Simulation summary

Task: estimate the r²SCAN+SOC result for holes in TlSe-type InGaSe2 (I4/mcm) (remark: The undoped crystal's own electrons and holes change the coefficient by 10 μV/K or more up to 10²⁰ per cm³ at 300 K, up to 10²⁰ at 600 K and up to 10²⁰ at 900 K, and the second set's often at heavier doping and lower temperature too. Those values hang on the overlap, and on giving electrons and holes the same relaxation time. r2SCAN can close a real gap. HSE06 gives these bands a gap of 0.10 eV).
Answer: Seebeck coefficient (1e+18 cm⁻³ doping, 600 K) 19 μV/K, Seebeck coefficient (1e+19 cm⁻³ doping, 600 K) 30 μV/K, Seebeck coefficient (1e+20 cm⁻³ doping, 600 K) 95 μV/K and Seebeck coefficient (1e+21 cm⁻³ doping, 600 K) 41 μV/K